Calculated properties

DFT-PBEsol predicts that Ba2HgO2Br2 (space group C2/m) (+2.4% uniaxial strain along [001]) has a low-frequency dielectric constant of 11. WC gives AuK2LiS2 (space group #12) a m_e* of 0.53 m_0.